Computed values

Ru (space group P63/mmc), substitutional-interstitial Cu-C pair (Cu on the Ru site), 96-site supercell by RPBE on rescaled r2SCAN geometries (remark: not checked against measurements) → binding energy E_b in the most energetically favorable arrangement identified (positive values indicate attraction) 0.149 eV
Mo (space group Im-3m), complex of two ruthenium atoms replacing two molybdenum atoms, 108-site supercell, 4.44 Å apart, on lattice sites 4.46 Å apart, sharing 2 host neighbours by r2SCAN meta-GGA (remark: this method missed its lab check on indium's pairs in Cu and Ag) → E_bind (> 0 attractive, < 0 repulsive) -0.029 eV